{"formula": "MnO(SeO4)", "sg": "C2/c", "xc": "r²SCAN+U shifted to the HSE06 gap", "static refractive index n(0)": 2.31, "high-frequency dielectric constant": 5.35, "refractive index at 589 nm": 2.68, "double refraction at long wavelengths": 0.398, "Δn(589 nm)": 0.630, "threshold energy for direct absorption of 1 per micrometer [eV]": 1.97}
{"formula": "monoclinic C₁₇H₁₁N₃O₃", "sg": "P2₁, #4", "xc": "r²SCAN+rVV10 shifted to the HSE06 gap", "static refractive index n(0)": 1.97, "high-frequency dielectric constant": 3.88, "refractive index at 589 nm": 2.13, "double refraction at long wavelengths": 0.626, "Δn(589 nm)": 0.891, "threshold energy for direct absorption of 1 per micrometer [eV]": 2.73}
{"formula": "ZnH2P2O7", "sg": "C2/c", "xc": "r²SCAN shifted to the HSE06 gap", "static refractive index n(0)": 1.61, "high-frequency dielectric constant": 2.61, "refractive index at 589 nm": 1.62, "double refraction at long wavelengths": 0.069, "Δn(589 nm)": 0.071, "Abbe number Vd": 85}
{"formula": "rhombohedral GaScNa₂Cs₄F₁₂", "sg": "R3̄m, #166", "xc": "r²SCAN shifted to the HSE06 gap", "static refractive index n(0)": 1.49, "high-frequency dielectric constant": 2.22, "refractive index at 589 nm": 1.50, "double refraction at long wavelengths": 0.002, "Δn(589 nm)": 0.002, "Abbe number Vd": 88}
{"formula": "monoclinic Cu₂KF₅", "sg": "C2/c, #15", "xc": "r²SCAN shifted to the HSE06 gap", "static refractive index n(0)": 1.52, "high-frequency dielectric constant": 2.31, "refractive index at 589 nm": 1.54, "double refraction at long wavelengths": 0.096, "Δn(589 nm)": 0.107, "Abbe number Vd": 38}
{"formula": "trigonal HgTlKF₆", "sg": "P312, #149", "xc": "r²SCAN shifted to the HSE06 gap", "static refractive index n(0)": 1.53, "high-frequency dielectric constant": 2.33, "refractive index at 589 nm": 1.54, "double refraction at long wavelengths": 0.047, "Δn(589 nm)": 0.051, "Abbe number Vd": 41}
{"formula": "monoclinic VO₂", "sg": "Cc, #9", "xc": "r²SCAN+U shifted to the HSE06 gap", "static refractive index n(0)": 2.51, "high-frequency dielectric constant": 6.31, "refractive index at 589 nm": 3.06, "double refraction at long wavelengths": 0.350, "Δn(589 nm)": 0.922, "threshold energy for direct absorption of 1 per micrometer [eV]": 2.12, "expt.": "VO2 (P21/c): refractive index 2.76 (at 3400 nm), electronic permittivity 9.7"}
{"formula": "TiTcRhGe", "sg": "F-43m", "xc": "r²SCAN shifted to the HSE06 gap", "static refractive index n(0)": 5.22, "high-frequency dielectric constant": 27.2, "refractive index at 589 nm": 6.03, "threshold energy for direct absorption of 1 per micrometer [eV]": 0.68, "calculated onset–gap separation (E_onset − E_gap) [eV]": 0.07, "threshold energy for direct absorption of 10 per micrometer [eV]": 1.59}
{"formula": "cubic Ba₄KSb₃O₁₂", "sg": "Im3̄m, #229", "xc": "r²SCAN shifted to the HSE06 gap", "static refractive index n(0)": 1.94, "high-frequency dielectric constant": 3.78, "refractive index at 589 nm": 1.98, "Abbe number Vd": 37, "threshold energy for direct absorption of 1 per micrometer [eV]": 4.52, "calculated onset–gap separation (E_onset − E_gap) [eV]": 0.60}
{"formula": "alpha-InI₃O₉", "xc": "r²SCAN shifted to the HSE06 gap", "static refractive index n(0)": 1.94, "high-frequency dielectric constant": 3.75, "refractive index at 589 nm": 1.99, "double refraction at long wavelengths": 0.156, "Δn(589 nm)": 0.172, "Abbe number Vd": 27}
{"formula": "orthorhombic Pb₃O₅C", "sg": "Pnma, #62", "xc": "r²SCAN+rVV10 shifted to the HSE06 gap", "static refractive index n(0)": 2.18, "high-frequency dielectric constant": 4.77, "refractive index at 589 nm": 2.27, "double refraction at long wavelengths": 0.144, "Δn(589 nm)": 0.174, "Abbe number Vd": 19}
{"formula": "C7H13IO5", "sg": "C2", "xc": "r²SCAN+rVV10 shifted to the HSE06 gap", "static refractive index n(0)": 1.69, "high-frequency dielectric constant": 2.87, "refractive index at 589 nm": 1.72, "double refraction at long wavelengths": 0.140, "Δn(589 nm)": 0.162, "Abbe number Vd": 33}
{"formula": "monoclinic GdSbBr₆", "sg": "C2, #5", "xc": "r²SCAN+rVV10 shifted to the HSE06 gap", "static refractive index n(0)": 2.07, "high-frequency dielectric constant": 4.28, "refractive index at 589 nm": 2.15, "double refraction at long wavelengths": 0.056, "Δn(589 nm)": 0.066, "Abbe number Vd": 17}
{"formula": "tetragonal FeCuKS₂", "sg": "I4̄m2, #119", "xc": "r²SCAN shifted to the HSE06 gap", "static refractive index n(0)": 2.26, "high-frequency dielectric constant": 5.12, "refractive index at 589 nm": 2.40, "double refraction at long wavelengths": 0.194, "Δn(589 nm)": 0.224, "threshold energy for direct absorption of 1 per micrometer [eV]": 2.74}
{"formula": "Sr3Se2I2", "sg": "C2/m", "xc": "r²SCAN+rVV10 shifted to the HSE06 gap", "static refractive index n(0)": 2.00, "high-frequency dielectric constant": 4.00, "refractive index at 589 nm": 2.07, "double refraction at long wavelengths": 0.019, "Δn(589 nm)": 0.026, "Abbe number Vd": 19}
{"formula": "Li3RhO3", "sg": "R-3", "xc": "r²SCAN shifted to the HSE06 gap", "static refractive index n(0)": 2.13, "high-frequency dielectric constant": 4.55, "refractive index at 589 nm": 2.22, "double refraction at long wavelengths": 0.101, "Δn(589 nm)": 0.117, "Abbe number Vd": 16}
{"formula": "AgSbSiO5", "sg": "Pnna", "xc": "r²SCAN shifted to the HSE06 gap", "static refractive index n(0)": 1.76, "high-frequency dielectric constant": 3.11, "refractive index at 589 nm": 1.79, "double refraction at long wavelengths": 0.029, "Δn(589 nm)": 0.031, "Abbe number Vd": 45}
{"formula": "monoclinic ordered Mg₀.₂₅Zn₀.₇₅O", "sg": "Cm, #8", "xc": "r²SCAN shifted to the HSE06 gap", "static refractive index n(0)": 1.85, "high-frequency dielectric constant": 3.42, "refractive index at 589 nm": 1.90, "double refraction at long wavelengths": 0.010, "Δn(589 nm)": 0.011, "Abbe number Vd": 17}
{"formula": "rhombohedral Hf₃AgK₃S₈", "sg": "R3̄m, #166", "xc": "r²SCAN shifted to the HSE06 gap", "static refractive index n(0)": 2.49, "high-frequency dielectric constant": 6.18, "refractive index at 589 nm": 2.73, "double refraction at long wavelengths": 0.359, "Δn(589 nm)": 0.523, "threshold energy for direct absorption of 1 per micrometer [eV]": 1.11}
{"formula": "PbDyAgCl6", "sg": "P-31c", "xc": "r²SCAN+rVV10 shifted to the HSE06 gap", "static refractive index n(0)": 1.91, "high-frequency dielectric constant": 3.63, "refractive index at 589 nm": 1.96, "double refraction at long wavelengths": 0.008, "Δn(589 nm)": 0.007, "Abbe number Vd": 26}
{"formula": "cubic RuLuRa₂O₆", "sg": "Fm3̄m, #225", "xc": "r²SCAN shifted to the HSE06 gap", "static refractive index n(0)": 2.32, "high-frequency dielectric constant": 5.40, "refractive index at 589 nm": 2.50, "threshold energy for direct absorption of 1 per micrometer [eV]": 2.79, "calculated onset–gap separation (E_onset − E_gap) [eV]": 0.58, "threshold energy for direct absorption of 10 per micrometer [eV]": 2.88}
{"formula": "hexagonal AlMgPm₃S₇", "sg": "P6₃, #173", "xc": "r²SCAN shifted to the HSE06 gap", "static refractive index n(0)": 2.44, "high-frequency dielectric constant": 5.95, "refractive index at 589 nm": 2.56, "double refraction at long wavelengths": 0.017, "Δn(589 nm)": 0.017, "Abbe number Vd": 16}
{"formula": "Sr2SiS4", "sg": "Ama2", "xc": "r²SCAN+rVV10 shifted to the HSE06 gap", "static refractive index n(0)": 2.12, "high-frequency dielectric constant": 4.51, "refractive index at 589 nm": 2.19, "double refraction at long wavelengths": 0.036, "Δn(589 nm)": 0.039, "Abbe number Vd": 23}
{"formula": "K3NiH5", "sg": "P4/mbm", "xc": "r²SCAN shifted to the HSE06 gap", "static refractive index n(0)": 1.68, "high-frequency dielectric constant": 2.82, "refractive index at 589 nm": 1.72, "double refraction at long wavelengths": 0.004, "Δn(589 nm)": 0.007, "Abbe number Vd": 20}
{"formula": "monoclinic VAg₂O₃F", "sg": "P2₁/c, #14", "xc": "r²SCAN shifted to the HSE06 gap", "static refractive index n(0)": 2.27, "high-frequency dielectric constant": 5.16, "refractive index at 589 nm": 2.41, "double refraction at long wavelengths": 0.069, "Δn(589 nm)": 0.092, "Abbe number Vd": 10}
{"formula": "tetragonal ZrF₄", "xc": "r²SCAN shifted to the HSE06 gap", "static refractive index n(0)": 1.60, "high-frequency dielectric constant": 2.57, "refractive index at 589 nm": 1.61, "double refraction at long wavelengths": 0.007, "Δn(589 nm)": 0.008, "Abbe number Vd": 74, "expt.": "ZrF4 (phase not stated): refractive index 1.59 (monoclinic)"}
{"formula": "Sr2AlH7", "sg": "C2/c", "xc": "r²SCAN shifted to the HSE06 gap", "static refractive index n(0)": 1.95, "high-frequency dielectric constant": 3.78, "refractive index at 589 nm": 2.01, "double refraction at long wavelengths": 0.039, "Δn(589 nm)": 0.046, "Abbe number Vd": 21}
{"formula": "CdCl2-type NiO₂", "xc": "r²SCAN+U+rVV10 shifted to the HSE06 gap", "static refractive index n(0)": 2.93, "high-frequency dielectric constant": 8.61, "refractive index at 589 nm": 3.29, "double refraction at long wavelengths": 0.664, "Δn(589 nm)": 0.816, "Abbe number Vd": 6.2}
{"formula": "triclinic MoNd₂Te₄O₁₄", "sg": "P1̄, #2", "xc": "r²SCAN shifted to the HSE06 gap", "static refractive index n(0)": 2.01, "high-frequency dielectric constant": 4.06, "refractive index at 589 nm": 2.07, "double refraction at long wavelengths": 0.092, "Δn(589 nm)": 0.101, "Abbe number Vd": 27}
{"formula": "hexagonal Cr₉Fe₃SrO₁₉", "sg": "P6₃/mmc, #194", "xc": "r²SCAN+U shifted to the HSE06 gap", "static refractive index n(0)": 2.32, "high-frequency dielectric constant": 5.37, "refractive index at 589 nm": 2.63, "double refraction at long wavelengths": 0.058, "Δn(589 nm)": 0.042, "threshold energy for direct absorption of 1 per micrometer [eV]": 2.12}
{"formula": "tetragonal VAlO₄", "sg": "I4̄, #82", "xc": "r²SCAN shifted to the HSE06 gap", "static refractive index n(0)": 1.63, "high-frequency dielectric constant": 2.66, "refractive index at 589 nm": 1.67, "double refraction at long wavelengths": 0.001, "Δn(589 nm)": 0.002, "Abbe number Vd": 23}
{"formula": "Rb3SmV2O8", "sg": "P-3m1", "xc": "r²SCAN shifted to the HSE06 gap", "static refractive index n(0)": 1.82, "high-frequency dielectric constant": 3.31, "refractive index at 589 nm": 1.86, "double refraction at long wavelengths": 0.052, "Δn(589 nm)": 0.055, "Abbe number Vd": 30}